detailed balance with unit sticking on optB88-vdW//rev-vdW-DF2 predicts that CH2CCH2 on the (111) surface of molybdenum (remark: the same calculation in rev-vdW-DF2 missed its lab check on binding energies) has a log10 of the thermal desorption rate constant k_des in s⁻¹ at 200 °C of -9.6, a log10 of the thermal desorption rate constant k_des in s⁻¹ at 300 °C of -4.9 and a log10 of the thermal desorption rate constant k_des in s⁻¹ at 400 °C of -1.7.
detailed balance with unit sticking on r²SCAN+rVV10//rev-vdW-DF2 gives tetragonal MoSi2(112) slab, Si-terminated, with adsorbed atomic F (remark: the same calculation in rev-vdW-DF2 missed its lab check on binding energies) a log10 of the thermal desorption rate constant k_des in s⁻¹ at 200 °C of -44.0, a log10 of the thermal desorption rate constant k_des in s⁻¹ at 300 °C of -33.8 and a log10 of the thermal desorption rate constant k_des in s⁻¹ at 400 °C of -26.6.
detailed balance with unit sticking on rev-vdW-DF2 gives WOF4 surface species on an WSi2(112) slab (tetragonal, Si-terminated) (remark: this method missed its lab check on binding energies) a log10 of the thermal desorption rate constant k_des in s⁻¹ at 200 °C of 10.9, a log10 of the thermal desorption rate constant k_des in s⁻¹ at 300 °C of 11.7 and a log10 of the thermal desorption rate constant k_des in s⁻¹ at 400 °C of 12.3.
detailed balance with unit sticking on optB88-vdW//rev-vdW-DF2 predicts that HCN on the (0001) surface of ruthenium (remark: the same calculation in rev-vdW-DF2 missed its lab check on binding energies) has a log10 of the thermal desorption rate constant k_des in s⁻¹ at 200 °C of -2.7, a log10 of the thermal desorption rate constant k_des in s⁻¹ at 300 °C of 0.7 and a log10 of the thermal desorption rate constant k_des in s⁻¹ at 400 °C of 3.1.
detailed balance with unit sticking on rev-vdW-DF2 gives atomic Cl adsorbed on Si-terminated HfSi(210) (axes b < c < a) (remark: this method missed its lab check on binding energies) a log10 of the thermal desorption rate constant k_des in s⁻¹ at 200 °C of -28.6, a log10 of the thermal desorption rate constant k_des in s⁻¹ at 300 °C of -21.1 and a log10 of the thermal desorption rate constant k_des in s⁻¹ at 400 °C of -15.9.
detailed balance with unit sticking on optB88-vdW//rev-vdW-DF2 gives HCN on Si-terminated NbSi2(10-12) (remark: the same calculation in rev-vdW-DF2 missed its lab check on binding energies) a log10 of the thermal desorption rate constant k_des in s⁻¹ at 200 °C of -4.5, a log10 of the thermal desorption rate constant k_des in s⁻¹ at 300 °C of -0.7 and a log10 of the thermal desorption rate constant k_des in s⁻¹ at 400 °C of 2.0.
detailed balance with unit sticking on rev-vdW-DF2 gives Mo/N-terminated β-Mo2N(001) with adsorbed MoOBr3 (remark: this method missed its lab check on binding energies) a log10 of the thermal desorption rate constant k_des in s⁻¹ at 200 °C of -39.9, a log10 of the thermal desorption rate constant k_des in s⁻¹ at 300 °C of -29.5 and a log10 of the thermal desorption rate constant k_des in s⁻¹ at 400 °C of -22.3.
detailed balance with unit sticking on r²SCAN+rVV10//rev-vdW-DF2 gives TiI4 adsorbed on Si-terminated TiSi(210) (axes b < c < a) (remark: the same calculation in rev-vdW-DF2 missed its lab check on binding energies) a log10 of the thermal desorption rate constant k_des in s⁻¹ at 200 °C of -14.3, a log10 of the thermal desorption rate constant k_des in s⁻¹ at 300 °C of -8.8 and a log10 of the thermal desorption rate constant k_des in s⁻¹ at 400 °C of -5.0.
detailed balance with unit sticking on optB88-vdW//rev-vdW-DF2 predicts that SiCl2* on mixed Ru/Si-terminated RuSi(110) (CsCl structure) (remark: the same calculation in rev-vdW-DF2 missed its lab check on binding energies) has a log10 of the thermal desorption rate constant k_des in s⁻¹ at 200 °C of -8.6, a log10 of the thermal desorption rate constant k_des in s⁻¹ at 300 °C of -4.2 and a log10 of the thermal desorption rate constant k_des in s⁻¹ at 400 °C of -1.1.
detailed balance with unit sticking on r²SCAN+rVV10//rev-vdW-DF2 gives Al(N(CH3)2)2(CH3O) adsorbed on Al-terminated Al3Ta(110) (remark: the same calculation in rev-vdW-DF2 missed its lab check on binding energies) a log10 of the thermal desorption rate constant k_des in s⁻¹ at 200 °C of -16.9, a log10 of the thermal desorption rate constant k_des in s⁻¹ at 300 °C of -10.2 and a log10 of the thermal desorption rate constant k_des in s⁻¹ at 400 °C of -5.6.
detailed balance with unit sticking on rev-vdW-DF2 gives Al(CH3CH(CH2)CH3)3/RuAl(100) (Al-terminated) (remark: this method missed its lab check on binding energies) a log10 of the thermal desorption rate constant k_des in s⁻¹ at 200 °C of 3.5, a log10 of the thermal desorption rate constant k_des in s⁻¹ at 300 °C of 6.3 and a log10 of the thermal desorption rate constant k_des in s⁻¹ at 400 °C of 8.2.
detailed balance with unit sticking on r²SCAN+rVV10//rev-vdW-DF2 gives CH3NCH2 adsorbed on W(110) (remark: the same calculation in rev-vdW-DF2 missed its lab check on binding energies) a log10 of the thermal desorption rate constant k_des in s⁻¹ at 200 °C of -15.8, a log10 of the thermal desorption rate constant k_des in s⁻¹ at 300 °C of -9.9 and a log10 of the thermal desorption rate constant k_des in s⁻¹ at 400 °C of -5.9.
detailed balance with unit sticking on rev-vdW-DF2 gives a SiH2Cl2 surface species on C54-TiSi2(131) with Si and Ti in the outermost layer (axis lengths a < b < c) (remark: this method missed its lab check on binding energies; some starts fell apart, so it may be short-lived) a log10 of the thermal desorption rate constant k_des in s⁻¹ at 200 °C of -0.8, a log10 of the thermal desorption rate constant k_des in s⁻¹ at 300 °C of 2.1 and a log10 of the thermal desorption rate constant k_des in s⁻¹ at 400 °C of 4.2.
detailed balance with unit sticking on RPBE//rev-vdW-DF2 gives CoI2 on the (0001) surface of cobalt (remark: the same calculation in rev-vdW-DF2 missed its lab check on binding energies) a log10 of the thermal desorption rate constant k_des in s⁻¹ at 200 °C of -8.7, a log10 of the thermal desorption rate constant k_des in s⁻¹ at 300 °C of -4.2 and a log10 of the thermal desorption rate constant k_des in s⁻¹ at 400 °C of -1.1.
detailed balance with unit sticking on optB88-vdW//rev-vdW-DF2 predicts that AlI adsorbed on Al/Rh-terminated RhAl(110) (remark: the same calculation in rev-vdW-DF2 missed its lab check on binding energies) has a log10 of the thermal desorption rate constant k_des in s⁻¹ at 200 °C of -15.3, a log10 of the thermal desorption rate constant k_des in s⁻¹ at 300 °C of -9.8 and a log10 of the thermal desorption rate constant k_des in s⁻¹ at 400 °C of -6.0.
detailed balance with unit sticking on r²SCAN+rVV10//rev-vdW-DF2 predicts that SiH3N(CH3)2 on Si-terminated CoSi2(111) (remark: the same calculation in rev-vdW-DF2 missed its lab check on binding energies) has a log10 of the thermal desorption rate constant k_des in s⁻¹ at 200 °C of 6.9, a log10 of the thermal desorption rate constant k_des in s⁻¹ at 300 °C of 8.8 and a log10 of the thermal desorption rate constant k_des in s⁻¹ at 400 °C of 10.1.
detailed balance with unit sticking on r²SCAN+rVV10//rev-vdW-DF2 gives adsorbed Al(C2H5)3 on Al-terminated θ-CuAl2(001) (remark: the same calculation in rev-vdW-DF2 missed its lab check on binding energies) a log10 of the thermal desorption rate constant k_des in s⁻¹ at 200 °C of 4.3, a log10 of the thermal desorption rate constant k_des in s⁻¹ at 300 °C of 6.7 and a log10 of the thermal desorption rate constant k_des in s⁻¹ at 400 °C of 8.3.
detailed balance with unit sticking on rev-vdW-DF2 gives the SiH3OC(CH3)(CHC(CH3)(O)) adsorbate on Ir(111) (remark: this method missed its lab check on binding energies; a lower, chelated state may have been missed) a log10 of the thermal desorption rate constant k_des in s⁻¹ at 200 °C of 2.6, a log10 of the thermal desorption rate constant k_des in s⁻¹ at 300 °C of 5.4 and a log10 of the thermal desorption rate constant k_des in s⁻¹ at 400 °C of 7.3.
detailed balance with unit sticking on optB88-vdW//rev-vdW-DF2 predicts that Al(C2H5)Cl2 adsorbed on Al/Ir-terminated IrAl(110) (remark: the same calculation in rev-vdW-DF2 missed its lab check on binding energies) has a log10 of the thermal desorption rate constant k_des in s⁻¹ at 200 °C of -3.3, a log10 of the thermal desorption rate constant k_des in s⁻¹ at 300 °C of 0.3 and a log10 of the thermal desorption rate constant k_des in s⁻¹ at 400 °C of 2.9.
detailed balance with unit sticking on r²SCAN+rVV10//rev-vdW-DF2 gives Al(C2H5)2Cp adsorbed on Al/Sc-terminated Al3Sc(111) (remark: the same calculation in rev-vdW-DF2 missed its lab check on binding energies) a log10 of the thermal desorption rate constant k_des in s⁻¹ at 200 °C of 1.7, a log10 of the thermal desorption rate constant k_des in s⁻¹ at 300 °C of 4.8 and a log10 of the thermal desorption rate constant k_des in s⁻¹ at 400 °C of 7.0.
detailed balance with unit sticking on optB88-vdW//rev-vdW-DF2 gives Si/Ti-terminated Ti5Si3(0001) with adsorbed HF (remark: the same calculation in rev-vdW-DF2 missed its lab check on binding energies; the program warned about an electronic state) a log10 of the thermal desorption rate constant k_des in s⁻¹ at 200 °C of 9.1, a log10 of the thermal desorption rate constant k_des in s⁻¹ at 300 °C of 10.0 and a log10 of the thermal desorption rate constant k_des in s⁻¹ at 400 °C of 10.7.
detailed balance with unit sticking on RPBE//rev-vdW-DF2 predicts that AlCl2F adsorbed on an aluminum-terminated γ-TiAl(110) slab (remark: the same calculation in rev-vdW-DF2 missed its lab check on binding energies) has a log10 of the thermal desorption rate constant k_des in s⁻¹ at 200 °C of 3.0, a log10 of the thermal desorption rate constant k_des in s⁻¹ at 300 °C of 5.4 and a log10 of the thermal desorption rate constant k_des in s⁻¹ at 400 °C of 7.1.
detailed balance with unit sticking on rev-vdW-DF2 gives SiClF3 adsorbed on Si-terminated ZrSi2(021) (axes c < a < b) (remark: this method missed its lab check on binding energies) a log10 of the thermal desorption rate constant k_des in s⁻¹ at 200 °C of 13.6, a log10 of the thermal desorption rate constant k_des in s⁻¹ at 300 °C of 13.8 and a log10 of the thermal desorption rate constant k_des in s⁻¹ at 400 °C of 14.0.
detailed balance with unit sticking on optB88-vdW//rev-vdW-DF2 gives Si2H6* on Si-terminated PtSi(011) (setting with b < a < c) (remark: the same calculation in rev-vdW-DF2 missed its lab check on binding energies) a log10 of the thermal desorption rate constant k_des in s⁻¹ at 200 °C of 10.7, a log10 of the thermal desorption rate constant k_des in s⁻¹ at 300 °C of 11.3 and a log10 of the thermal desorption rate constant k_des in s⁻¹ at 400 °C of 11.7.
detailed balance with unit sticking on optB88-vdW//rev-vdW-DF2 predicts that Co/Si-terminated CoSi(100) with adsorbed SiH3Cl (remark: the same calculation in rev-vdW-DF2 missed its lab check on binding energies) has a log10 of the thermal desorption rate constant k_des in s⁻¹ at 200 °C of 1.3, a log10 of the thermal desorption rate constant k_des in s⁻¹ at 300 °C of 3.9 and a log10 of the thermal desorption rate constant k_des in s⁻¹ at 400 °C of 5.8.
detailed balance with unit sticking on RPBE//rev-vdW-DF2 gives Al/Co-terminated CoAl(110) with adsorbed CH3NH2 (remark: the same calculation in rev-vdW-DF2 missed its lab check on binding energies) a log10 of the thermal desorption rate constant k_des in s⁻¹ at 200 °C of 12.6, a log10 of the thermal desorption rate constant k_des in s⁻¹ at 300 °C of 13.3 and a log10 of the thermal desorption rate constant k_des in s⁻¹ at 400 °C of 13.7.
detailed balance with unit sticking on rev-vdW-DF2 gives Rh(CH2CHCH2)(CO)2 on the (111) surface of rhodium (remark: this method missed its lab check on binding energies) a log10 of the thermal desorption rate constant k_des in s⁻¹ at 200 °C of -15.7, a log10 of the thermal desorption rate constant k_des in s⁻¹ at 300 °C of -9.8 and a log10 of the thermal desorption rate constant k_des in s⁻¹ at 400 °C of -5.7.